DFT results

Formula & Symmetry & System & Functional & Remark & Result & expt. \\
\hline
chalcopyrite lithium indium diselenide (110) & I-42d, no. 122 & 8.4 Å film & DFT (LDA) & - & ionization energy 6.2 eV & - \\
monoclinic Ga₂InAs₃ & Cm, no. 8 & - & SevenNet-l3i5 (machine-learned potential) & - & volume 26 Å³/atom & - \\
triclinic TiSiN₂O & P1, no. 1 & neutral V_{Ti}, 30-atom cell & DFT (LDA) & - & net spin moment of the cell 2 μB & - \\
karrooite (magnesium dititanate) & - & (001) face, 10.1 Å film & DFT-PBEsol & doubtful: it includes the strain energy of another functional's geometry & surface energy 1.3 J/m2 & - \\
Zr3RhCu2 & Cmmm & (100) surface, 4.5 Å film & DFT-PBEsol & - & density of states within about 0.2 eV of the Fermi level 1.326 states/eV per atom & - \\
zinc oxide & - & Cl_{O}, 1 in 18 & DFT (LDA) & - & theoretical widest gap near the Fermi level 0.662 eV; theoretical gap between filled and empty levels 0.000 eV & undoped ZnO (P63mc): band gap 3.2 eV (300 K) \\
rhombohedral NbSiC₂ & R3m, no. 160 & - & DFT-PBEsol & - & lattice constant a 3.185 Å; lattice constant c 16.59 Å; density 4.957 g/cm³; mean distance to the nearest neighbour 1.954 Å; shortest distance between two atoms 1.915 Å & - \\
orthorhombic ordered Ge₀.₁₂₅Si₀.₈₇₅ & Amm2, no. 38 & Bi_{Ge}, 1 in 4 & DFT-PBE & - & lattice constant a 3.920 Å; lattice constant b 7.837 Å; lattice constant c 11.07 Å; mean distance from the doped site to its 4 nearest neighbours 2.657 Å; change in volume per atom 1.767 % & - \\